DFT results

Within SevenNet-0 (machine-learned potential), the point defect Ca_Nb in A15 Nb3Sn (space group Pm-3n, No. 223) (1/24 substitution) is found to have a substitutional energy of 1.18 eV.
Within HSE06, the point defect Ag_Au (next to 6 Al) in Sr2Au5Al5 (space group Pmmm, No. 47) (1/10 substitution) is found to have a substitutional energy of 0.69 eV.
Within LDA, the point defect Te_Ga in zinc-blende GaAs (space group F-43m, No. 216) (1/27 substitution) (remark: doubtful: it includes the strain energy of another functional's geometry) is found to have a substitutional energy of 2.98 eV.
The point defect Hf_Ta in Ta2Co (space group I4/mcm, No. 140) (1/16 substitution) was studied in r²SCAN, where its substitutional energy equals 0.17 eV.
Within PBEsol, the point defect Nb_Hf (13-fold site) in Hf6RhSn2 (space group P-62m, No. 189) (1/18 substitution) is found to have a substitutional energy of 0.50 eV.
The point defect S_O (site 1 of 2) in CaZn2TeO6 (space group R3, No. 146) (1/24 substitution) was studied in SevenNet-l3i5 (machine-learned potential), where its substitutional energy equals 2.46 eV.
Within r²SCAN+rVV10, the point defect Fe_Li in Li2O (space group Fm-3m, No. 225) (1/32 substitution) is found to have a substitutional energy of 4.39 eV.
Within PET-OMat-S (machine-learned potential), the point defect Ca_Pt in L10 CoPt (1/16 substitution) is found to have a substitutional energy of 1.13 eV.
The point defect P_As in Sr2As (space group I4/mmm, No. 139) (1/10 substitution) was studied in vdW-DF-C09 (remark: doubtful: it includes the strain energy of another functional's geometry), where its substitutional energy equals 0.26 eV.
Within r²SCAN, the point defect Sn_Sb in Gd3Cu3Sb4 (space group I-43d, No. 220) (1/16 substitution) is found to have a substitutional energy of 0.89 eV.
The point defect In_B in Ga2AlBN4 (space group P-42m, No. 111) (1/4 substitution) was studied in optB88-vdW (remark: doubtful: it includes the strain energy of another functional's geometry), where its substitutional energy equals 1.46 eV.
The point defect S_P in CoPSe (space group P21/c, No. 14) (1/8 substitution) was studied in LDA (remark: doubtful: it includes the strain energy of another functional's geometry), where its substitutional energy equals 0.24 eV.